Simulation summary

Within HSE, Ta3W3C2N4 (space group P3m1) is found to have a DOS within ~0.4 eV of E_F of 0.129 states/eV per atom.
The (101) surface of BaScAs (space group P4/nmm) (11.9 Å film) was studied in optB88-vdW (remark: doubtful: it includes the strain energy of another functional's geometry), where its surface energy σ equals 0.86 J/m².
Within PET-OMat-S (machine-learned potential), the RuAgCu2 (11-20) surface (space group P3m1) (6.6 Å film) is found to have a surface energy σ of 1.43 J/m².
Within r²SCAN+rVV10, a neutral Sr vacancy (4-fold site) in Sr3Ta2O8 (space group R-3m) (52-atom cell) is found to have a calculated widest DOS gap near the Fermi level E_F of 4.793 eV.
Cu(Pt) (site 1 of 4) in Pt9Zn2Sn (space group P4/mmm) (1 in 18) was studied in GGA-PBEsol, where its DOS within ~0.4 eV of E_F equals 0.639 states/eV per atom.
Within r²SCAN, a nanosheet of NbS2 (space group R3m) (1 layer) is found to have a DOS within ~0.2 eV of E_F of 0.622 states/eV per atom.
Hf2ZrNbN4 (space group P-6m2) was studied in PET-MAD-S 1.6 (machine-learned potential), where its shear modulus (VRH average) equals 178.0 GPa, its Young's modulus (Voigt–Reuss–Hill average) equals 424.9 GPa, its C11 equals 480.4 GPa, its C12 equals 117.2 GPa, its C13 equals 86.94 GPa and its C33 equals 535.7 GPa.
Within GGA-PBEsol, Cd(In) (site 2 of 3) in Hf6In5Sb (space group Cmmm) (1 in 15) is found to have a DOS within ~0.4 eV of E_F of 0.639 states/eV per atom.
Fe substituting for Co in Nb3Mo3CoAl (space group R3) (1 in 4) was studied in r²SCAN, where its ΔE_sub equals 0.13 eV.
Within vdW-DF2, Sn3Se4 (space group C2/m) is found to have a DOS within ~0.2 eV of E_F of 0.413 states/eV per atom.
Within r²SCAN, the UGeO4 (001) surface (space group I4_1/a) (11.0 Å film) is found to have a largest atomic spin magnetic moment of 2.004 μ_B.
P(N) (site 6 of 7) in Nb2Mo6CN7 (space group P3m1) (14.3% P) was studied in BLYP, where its DOS within ~0.4 eV of E_F equals 0.409 states/eV per atom.
the ScZr7 (010) surface (space group Immm) (9.8 Å film) was studied in N12, where its work function equals 3.21 eV.
ScNbAs (space group Fmmm) was studied in r²SCAN, where its volume per atom equals 18.4 Å³ per atom.
Within HSE, ordered Ga0.6Al0.4As (space group I-4m2) is found to have a calculated widest DOS gap near the Fermi level E_F of 1.842 eV and a calculated energy gap between occupied and unoccupied states of 1.842 eV. When Ga0.6Al0.4As (alloy, F-43m) is measured, the band gap is 1.92 eV (film, 296 K, band-edge photoluminescence peak energy, composition by AES).
La2BiO5 (space group P1) was studied in HSE, where its calculated widest DOS gap near the Fermi level E_F equals 2.132 eV and its calculated energy gap between occupied and unoccupied states equals 2.132 eV.
Within vdW-DF-C09, MgCuAgGeO4 (space group I-4) is found to have a DOS within ~0.4 eV of E_F of 0.586 states/eV per atom.
Within HSE03, the ordered Mg0.2Cd0.8Se0.4Te0.6 (11-20) surface (space group R3m) (4.5 Å film) is found to have a calculated minimum direct band gap of 2.702 eV.
Within HSE, the KBaHgSb (110) surface (space group F-43m) (8.7 Å film) is found to have an ionization potential (IP) of 3.24 eV.
The (100) surface of AgAl3 (space group P4/nmm) (8.6 Å film) was studied in HISS, where its work function equals 3.96 eV.
Within r²SCAN, a (100)-oriented film of CaNi2Ga2 (about 8 Å thick, with Eu for the outermost Ca) is found to have a work function of 3.79 eV.
Neutral V(Al) in MnAl2 (space group Fddd) (24-atom cell, Al-rich) was studied in HSE (remark: doubtful: it includes the strain energy of another functional's geometry), where its E_f equals 0.48 eV.
the Zr2Ti2CrN5 (110) surface (space group I4/mmm) (6.6 Å film) was studied in r²SCAN+rVV10 (remark: doubtful: it includes the strain energy of another functional's geometry), where its surface energy σ equals 1.60 J/m².
the Rh3Co4 (11-20) surface (space group R-3m) (5.2 Å film) was studied in LDA, where its DOS within ~0.2 eV of E_F equals 1.616 states/eV per atom, its electron spin polarization in an energy window around E_F equals -21.31 % and its largest atomic spin magnetic moment equals 1.935 μ_B.
Within HSE, ReO3-type WO3 is found to have a calculated widest DOS gap near the Fermi level E_F of 1.634 eV and a calculated energy gap between occupied and unoccupied states of 1.634 eV. In experiments on WO3 (P21/c), the band gap is 2.7 eV.
Within r²SCAN+D4, neutral V(Ca) in BaCaBiBr (space group R-3m) (32-atom cell) is found to have a net spin magnetization integrated over the cell of 2 μ_B and a largest atomic spin magnetic moment of 0.293 μ_B.
Within HSE, the (001) surface of Ag8Cu (space group P-1) (6.1 Å film) (remark: doubtful) is found to have a work function of 4.07 eV.
Within PBEsol+DMFT, Ti3Al2 (space group C2/m) is found to have a largest persistent d-electron local moment in the paramagnet of 0.304 μ_B, a maximum equal-time d-shell moment of 1.679 μ_B and an effective mass enhancement of 1.278.
Within GGA-PBEsol, the LaAuSi (11-20) surface (space group P-6m2) (4.3 Å film) is found to have a work function of 3.66 eV.
A neutral Se-on-Pt antisite in SnPtSe4 (space group P-3m1) (24-atom cell, from the pure elements) was studied in optB88-vdW (remark: doubtful: it includes the strain energy of another functional's geometry), where its E_f equals 1.71 eV.
Within r²SCAN, P(N) (site 1 of 3) in Zr7C2N5 (space group P-1) (1 in 10) is found to have a DOS within ~0.4 eV of E_F of 0.295 states/eV per atom.
BiSbTe2O7 (space group C2) was studied in WC, where its calculated energy gap equals 2.49 eV.